Calculated properties

With r2SCAN meta-GGA, we obtain for polar orthorhombic (Pca21) Hf0.5Zr0.5O2 ((111) film at 0% biaxial strain, one quasi-random Hf16Zr16O64 cell) (remark: not checked against measurements) a mean static permittivity (at fixed strain) of 23.6, a static permittivity normal to the film (at fixed strain) of 23.7, a mean optical permittivity of 4.88, a static permittivity along the long axis a (at fixed strain) of 20.5, a static permittivity along b (at fixed strain) of 25.8 and a static permittivity along the polar axis c (at fixed strain) of 24.5.

With transition-state theory on rev-vdW-DF2//r2SCAN+rVV10, we obtain for (benzene)(1,3-cyclohexadiene)ruthenium adsorbed on a full inhibitor layer of bis(dimethylamino)dimethylsilane (bound by SiMe2(NMe2)2 + H* → SiC4H12N* + C2H7N; 2.1 per nm²), less one molecule per cell, on a-SiO2 slab with 4.1 surface OH per nm² (1.45 nm² supercell) (remark: not checked against measurements; one patch of a glass that a learned potential made; the reference layer relaxed to a lower form; the slab has a lower form; with estimated vibrations) a Arrhenius activation energy of molecular desorption (250 °C) of 0.61 eV, a log10 of the rate constant of molecular desorption in s⁻¹ (150 °C) of 10.7, a log10 of the rate constant of molecular desorption in s⁻¹ (250 °C) of 12.1 and a log10 of the rate constant of molecular desorption in s⁻¹ (350 °C) of 13.0.

With ωB97M-V//ωB97X-D3(BJ), we obtain for gaseous MoF5(SMe) (name: pentafluoro(methanethiolato)molybdenum) a S 3p share of the orbital emptied by vertical ionization of 67 %, a Mo 4d share of the orbital emptied by vertical ionization of 13 %, a F 2p share of the orbital emptied by vertical ionization of 11 %, a H 1s share of the orbital emptied by vertical ionization of 5 % and a root-mean-square radius of the orbital emptied by vertical ionization of 1.7 Å.

With r2SCAN meta-GGA, we obtain for polar o-HfO2 with 6.25% of the cations replaced by In and 1.56% of the O sites left vacant as compensation ((001) thin film under -2% epitaxial strain, equal biaxial, one Hf30In2O63 SQS supercell, single-domain, Cartesian 1 along the longest lattice vector of the polar cell, 3 along +P with fluorite as the zero of polarization) (remark: not checked against measurements) a piezoelectric constant d33,f of a clamped film (along its normal) of -1.17 pm/V.